## NaHgCdInTe$_4$ (I-4, tetragonal), temperature: 300
Boltzmann equation in PET-MAD, on a structure that the potential relaxed and DFT didn't results
share of the lattice thermal conductivity that is tunnelling between modes at 300 K by the Boltzmann equation in a learned potential: 8.25 %
share of the heat-carrying phonons' scattering that is by four-phonon collisions at 300 K by the Boltzmann equation in a learned potential: 26.8 %
free path beyond which half of the heat is carried at 300 K by the Boltzmann equation in a learned potential: 30.4 nm
lattice thermal conductivity along a at 300 K by the Boltzmann equation in a learned potential: 0.90 W/(m K)
lattice thermal conductivity along b at 300 K by the Boltzmann equation in a learned potential: 0.90 W/(m K)
lattice thermal conductivity along c at 300 K by the Boltzmann equation in a learned potential: 0.70 W/(m K)